{"formula": "AlFe₄Th₄Si₃(001) surface", "sg": "P4mm", "xc": "RPBE", "remark": "on the first side of (001), next to Al, Fe, Si and Th", "energy of N2's fragments side by side in RPBE [eV]": -1.73}
{"formula": "Ga₃CuNi₂Y₆Lu₆Ge₆(101) surface", "sg": "Pm", "xc": "RPBE", "remark": "on the second side of (101), next to Ga and Lu", "energy of N2's fragments side by side in RPBE [eV]": -3.56}